Computed values

Cs2PdF3I in Amm2 by PET-MAD-S 1.6 (machine-learned potential) → E_f -2.14 eV/atom
ScBiO₂ in R-3m by HSE06 → N(E) within ~0.2 eV of EF 0.096 states/eV per atom
Cd₄Zn₂S₃Te₃ in Cm, +1% biaxial (001) strain at constant perpendicular cell length by PBEsol (remark: doubtful: the gap is so narrow that the bands may be crossed or inverted) → computed energy gap 0.09 eV
V₄Co₅Sb₅ in I-4, +2% biaxial (100) strain at constant perpendicular cell length by HSE06 (remark: doubtful: the step to a band edge, which was taken from another method's bands, may not hold here) → computed energy gap 1.34 eV
VTe₂ in P6₃mc, +0.75% (0001) biaxial strain by r2SCAN+rVV10 (remark: doubtful) → net magnetization 0.44 μB/atom
AuVS₂ in R-3m, under 15 GPa by r2SCAN → N(E) within ~0.2 eV of EF 0.384 states/eV per atom, Fermi-surface average of vF 4.136 10⁵ m/s
Gd3NbO7 in C2221 by PBEsol → length of lattice vector a 7.549 Å, unit-cell edge length b 10.55 Å, length of lattice vector c 7.478 Å, volumetric mass density 7.545 g/cm³, average nearest-neighbor distance 2.103 Å, distance from niobium to the closest atom in its first coordination shell 1.915 Å
TaTi₃C₂V₂ in Pmm2 by r2SCAN → N(E) within ~0.2 eV of EF 0.883 states/eV per atom
CdAuF₅ in P-1 by HSE06 → computed energy gap 4.20 eV
MnSeTe in P3m1 by HSE06 → N(E) within ~0.2 eV of EF 0.303 states/eV per atom, spin polarisation of the electronic states near the Fermi level 67.75 %, maximum site-projected spin moment 3.936 μ_B
Pb2SnZr3O9 in P4/mmm, on the lattice of Pb2SnTi3O9 by LDA → hole effective mass (harmonic mean over directions) 0.378 mₑ
Hf₃Ru₃GeSi₂ in P-62m by PBEsol → N(E) within ~0.2 eV of EF 0.433 states/eV per atom, GH 108.1 GPa, Hill-averaged Young's modulus 277.3 GPa, C11 356.7 GPa, C12 130.5 GPa, C13 160.5 GPa
BaBiSe₂F in P4/nmm, +0.5% [110] uniaxial strain by SevenNet-0 (machine-learned potential) → volume per atom 27.9 A^3/atom
FeCoPt₅ in R3m, +1.5% [0001] uniaxial strain by EAM (force field) → volume per atom 13.9 A^3/atom
Hf₃Zr₃PtSb₂ in P-62m, +1% (0001) biaxial strain by r2SCAN → strain perpendicular to the (0001) plane -0.889 %
HfTiIr2Co2Ga2 in P-4m2 by PET-OMat-S (machine-learned potential) → volume per atom 14.4 A^3/atom